Q: What does BLYP give for Hf₄Pt₂NiPdGe₄ (space group No. 8) (remark: doubtful: it includes the strain energy of another functional's geometry)?
A: The mixing energy relative to Hf₂PtNiGe₂ and Hf₂PtPdGe₂ in the R3m structure is 1.158 meV per atom.